formula & space group & system & theory & remark & result \\
\hline
MgTiCl6 & P3 & - & PBEsol & - & volume 23.0 Å³/atom \\
SnHg2Mg3Se6 & C2 & - & HSE06 & doubtful: it includes the strain energy of another functional's geometry & E_f -0.77 eV atom⁻¹ \\
BaSrGa2Cl10 & Imm2 & - & r²SCAN & - & E_f -1.80 eV atom⁻¹ \\
Ga5N3As2 & I4/mmm & - & PBEsol & - & volume 13.9 Å³/atom \\
Cd2Zn3S2Te3 & R3m & -1% biaxial strain in the (0001) plane & r²SCAN & - & E_strained − E_unstrained 1.903 meV per atom; direction-averaged in-plane stress σ_ip (positive for tension) -1.000 GPa \\
CsNa2TaSe3O & Cm & at 1 GPa & PET-OMat-S (machine-learned potential) & - & volume 28.6 Å³/atom \\
Cu2MgSiSSe3 & Cm & - & r²SCAN & - & D_calc 4.431 g cm⁻³; average nearest-neighbour interatomic distance 2.278 angstrom; lattice parameter a 7.915 angstrom; cell length b 7.932 angstrom; c 6.629 angstrom; lattice parameter β (conventional cell) 126.1 deg \\
InSc3N4 & R3m & - & PET-OMAD-S (machine-learned potential) & - & E_f -1.30 eV atom⁻¹ \\
In5GaSe6 & Cm & -1% biaxial strain in the (001) plane & rev-vdW-DF2 & - & volume 28.7 Å³/atom \\
NaLaZr2O6 & P4/mmm & - & SCAN & doubtful & directionally averaged hole effective mass (harmonic mean) 1.687 m_0 \\
Fe2Co2In & R-3m & - & HSE06 & - & calculated energy band gap 0.00 eV \\
Ba2PbUO6 & Fm-3m & - & LAK & - & directionally averaged hole effective mass (harmonic mean) 1.660 m_0 \\